Computed values

At the r2SCAN+rVV10 level, K₃Pr₂TmTe₆ (C2/m) shows a minimum thulium–tellurium bond distance d_min of 3.07 angstrom, a minimum praseodymium–tellurium bond distance d_min of 3.20 angstrom and a minimum potassium–tellurium bond distance d_min of 3.46 angstrom.
According to r2SCAN meta-GGA, Ni₃PtGa₄ (R3) has a minimum nickel–gallium bond distance d_min of 2.40 angstrom and a minimum platinum–gallium bond distance d_min of 2.50 angstrom.
According to r2SCAN meta-GGA, Ca2MgAu2Ga3 (Cm) has a minimum gold–gallium bond distance d_min of 2.66 angstrom, a minimum magnesium–gold bond distance d_min of 2.70 angstrom and a minimum calcium–gold bond distance d_min of 2.97 angstrom.
At the r2SCAN meta-GGA level, BaAu3Si (R3m) shows a minimum gold–silicon bond distance d_min of 2.43 angstrom and a minimum barium–gold bond distance d_min of 3.42 angstrom.
According to r2SCAN meta-GGA, Ru₂Rh (Cmcm) has a Ru–Ru nearest-neighbor distance of 2.63 angstrom and a Rh–Rh nearest-neighbor distance of 2.65 angstrom.
According to r2SCAN meta-GGA, RhCuZn3 (Cmcm) has a minimum rhodium–zinc bond distance d_min of 2.56 angstrom and a minimum copper–zinc bond distance d_min of 2.57 angstrom.
According to r2SCAN meta-GGA, HfCuAuZn (F-43m) has a minimum copper–zinc bond distance d_min of 2.75 angstrom, a minimum hafnium–gold bond distance d_min of 2.75 angstrom and a minimum hafnium–copper bond distance d_min of 2.75 angstrom.
At the r2SCAN meta-GGA level, ScMg3In4 (I4/mmm) shows a minimum magnesium–indium bond distance d_min of 3.10 angstrom and a minimum scandium–indium bond distance d_min of 3.13 angstrom.
According to r2SCAN+rVV10, C₁₄H₁₇N₃O₄ (P1̄) has a minimum hydrogen–nitrogen bond distance d_min of 1.02 angstrom, a minimum hydrogen–oxygen bond distance d_min of 1.04 angstrom, a minimum carbon–hydrogen bond distance d_min of 1.08 angstrom, a minimum carbon–oxygen bond distance d_min of 1.23 angstrom, a minimum carbon–nitrogen bond distance d_min of 1.33 angstrom and a C–C nearest-neighbor distance of 1.38 angstrom.
According to r2SCAN+rVV10, TlBaPS₄ (P2₁/m) has a minimum phosphorus–sulfur bond distance d_min of 2.02 angstrom, a minimum barium–sulfur bond distance d_min of 3.12 angstrom and a minimum thallium–sulfur bond distance d_min of 3.21 angstrom.
According to r2SCAN meta-GGA, HfTi₆In₅ (Immm) has a minimum hafnium–indium bond distance d_min of 2.98 angstrom, a minimum titanium–indium bond distance d_min of 2.99 angstrom, a Ti–Ti nearest-neighbor distance of 3.00 angstrom and an In–In nearest-neighbor distance of 3.02 angstrom.
At the r2SCAN+rVV10 level, LiTlHg₂Br₆ (C2/c) shows a minimum lithium–bromine bond distance d_min of 2.48 angstrom, a minimum mercury–bromine bond distance d_min of 2.61 angstrom and a minimum thallium–bromine bond distance d_min of 3.20 angstrom.
According to r2SCAN+rVV10, La₃YSc₃Se₈ (R3̄m) has a minimum scandium–selenium bond distance d_min of 2.74 angstrom, a minimum yttrium–selenium bond distance d_min of 2.88 angstrom and a minimum lanthanum–selenium bond distance d_min of 3.01 angstrom.
At the r2SCAN meta-GGA level, RbK₂PtO₄ (I4̄m2) shows a minimum platinum–oxygen bond distance d_min of 1.88 angstrom, a minimum potassium–oxygen bond distance d_min of 2.64 angstrom and a minimum rubidium–oxygen bond distance d_min of 2.92 angstrom.
At the r2SCAN meta-GGA level, KMg(NH)(NH₂) (Pnma) shows a minimum nitrogen–hydrogen bond distance d_min of 1.02 angstrom, a minimum magnesium–nitrogen bond distance d_min of 2.07 angstrom and a minimum potassium–nitrogen bond distance d_min of 2.94 angstrom.
According to r2SCAN+rVV10, Rb₂LiAlCl₆ (Fm3̄m) has a minimum aluminum–chlorine bond distance d_min of 2.33 angstrom, a minimum lithium–chlorine bond distance d_min of 2.56 angstrom and a minimum rubidium–chlorine bond distance d_min of 3.46 angstrom.
At the r2SCAN meta-GGA level, MoMn₂P (Cmcm) shows a minimum manganese–phosphorus bond distance d_min of 2.34 angstrom and a minimum molybdenum–phosphorus bond distance d_min of 2.53 angstrom.
At the r2SCAN meta-GGA level, AuGe₅Se₄ (I4/mmm) shows a minimum gold–germanium bond distance d_min of 2.65 angstrom and a minimum germanium–selenium bond distance d_min of 2.73 angstrom.
At the r2SCAN meta-GGA level, Ag₂(BF₄)F₂ (Pmc2₁) shows a minimum boron–fluorine bond distance d_min of 1.38 angstrom and a minimum silver–fluorine bond distance d_min of 2.13 angstrom.
At the r2SCAN+rVV10 level, RbTl2U3Se8 (Cm) shows a minimum uranium–selenium bond distance d_min of 2.77 angstrom, a minimum thallium–selenium bond distance d_min of 3.04 angstrom and a minimum rubidium–selenium bond distance d_min of 3.25 angstrom.
At the r2SCAN+rVV10 level, RbCuIrBr₆ (C2) shows a minimum copper–bromine bond distance d_min of 2.44 angstrom, a minimum iridium–bromine bond distance d_min of 2.47 angstrom and a minimum rubidium–bromine bond distance d_min of 3.36 angstrom.
According to r2SCAN meta-GGA, La₂Mg₄RuPt (Amm2) has a minimum lanthanum–ruthenium bond distance d_min of 2.39 angstrom, a minimum magnesium–ruthenium bond distance d_min of 2.75 angstrom, a minimum magnesium–platinum bond distance d_min of 2.77 angstrom and a minimum lanthanum–platinum bond distance d_min of 2.90 angstrom.
According to r2SCAN meta-GGA, Sr2Rh3Ir (R-3m) has a minimum rhodium–iridium bond distance d_min of 2.70 angstrom and a minimum strontium–rhodium bond distance d_min of 3.15 angstrom.
According to r2SCAN meta-GGA, RhPdSn₄ (P4/mmm) has a minimum rhodium–tin bond distance d_min of 2.76 angstrom and a minimum palladium–tin bond distance d_min of 2.79 angstrom.